r2SCAN+rVV10 predicts that the reaction AlCl3(g) → AlCl2* + Cl* (dissociative adsorption; AlCl2 goes to the N rest atom and Cl to the In adatom) at an adatom and the nearest rest atom (bare In and bare N) on clean InN(000-1)-2×2 with In adatoms (1.30 nm² cell) (remark: the saddle may be that of another motion) has a d(Al–N) at the TS (bond formed) of 1.78 Å, a d(Cl–In) at the TS (bond formed) of 2.34 Å, a transition-state interatomic distance of the Al–Cl bond broken in the reaction of 5.14 Å and a lower bound on the magnitude of the imaginary frequency at the transition state of 67 cm-1.
r2SCAN+rVV10 gives the reaction N-AlCl2* + NH2 → N-AlCl(NH2)* + Cl (ligand's substitution by a radical; following N-H* + AlCl3 → N-AlCl2* + HCl; the grafted Al is bonded to one N and two NH2 of the surface) on (10-10)-oriented AlN functionalized with a single NH2 at every surface Al site and a single H at every surface N site (cell area 0.93 nm²) a TS bond length of the new Al-N bond of 2.50 Å and a saddle-point distance R(Al···Cl) of the bond broken in the reaction of 2.33 Å.